Simulation summary

[AM05] La₄Se₃SO₄ (Cm) (remark: doubtful: it includes the strain energy of another functional's geometry): mixing enthalpy with respect to Cmce LaSO and Cmce LaSeO = 3.595 meV per atom
[r²SCAN] La₄SeS₃O₄ (Cm) (remark: doubtful: it includes the strain energy of another functional's geometry): mixing enthalpy with respect to Cmce LaSO and Cmce LaSeO = 3.551 meV per atom